Calculated properties

At the PET-OMat-S (machine-learned potential) level, Ni<sub>3</sub>TiGe<sub>2</sub> (space group P6<sub>3</sub>/mmc, hexagonal) shows a ΔE<sub>f</sub> of -0.4 eV atom⁻¹.
According to r²SCAN, HgAg<sub>2</sub>SiSe<sub>3</sub>Te (space group Cm, monoclinic) (remark: doubtful: it includes the strain energy of another functional's geometry) has a ΔE<sub>f</sub> of -0.3 eV atom⁻¹.
At the rev-vdW-DF2 level, Ir<sub>3</sub>NbV<sub>2</sub> (space group P4/mmm, tetragonal) shows a ΔE<sub>f</sub> of -0.5 eV atom⁻¹.
According to r²SCAN, Ti<sub>3</sub>Si<sub>5</sub>Ge (space group C2, monoclinic) has a ΔE<sub>f</sub> of -0.5 eV atom⁻¹.
At the HSE level, CoKO<sub>2</sub> (space group P6<sub>3</sub>/mmc, hexagonal) (remark: doubtful: it includes the strain energy of another functional's geometry) shows a ΔE<sub>f</sub> of -1.4 eV atom⁻¹.
At the r²SCAN level, MgLa2CoCu (space group P4/mmm) shows a ΔE<sub>f</sub> of 0.1 eV atom⁻¹.
At the RPA@r²SCAN level, V<sub>3</sub>Ta<sub>2</sub>N<sub>5</sub> (space group P-6m2, hexagonal) (remark: doubtful: it includes the strain energy of another functional's geometry) shows a ΔE<sub>f</sub> of -1.2 eV atom⁻¹.
At the PET-OMat-S (machine-learned potential) level, Ca8Ni3Pt (space group Pm) shows a ΔE<sub>f</sub> of -0.3 eV atom⁻¹.